First-principles data

* Sc2ZrN3 (space group No. 71): GGA-PBEsol phonon-limited resistivity at 300 K along the best direction 9.80 μΩ cm, ratio of the highest to the lowest resistivity by direction 1.11, phonon-limited resistivity at 77 K by Ziman's formula 0.36 μΩ cm, rise of the phonon-limited resistivity with temperature at 300 K 0.519 % per K, Drude lifetime of the electrons at 300 K 14.7 fs, plasma energy in PBEsol 5.66 eV
* Zr3ZnO (space group Cmcm): r²SCAN phonon-limited resistivity at 300 K along the best direction 28.18 μΩ cm
* HfZrCN (space group R3m): r²SCAN phonon-limited resistivity at 300 K along the best direction 11.64 μΩ cm
* Sc4As3Se (space group No. 65): r²SCAN phonon-limited resistivity at 300 K along the best direction 16.33 μΩ cm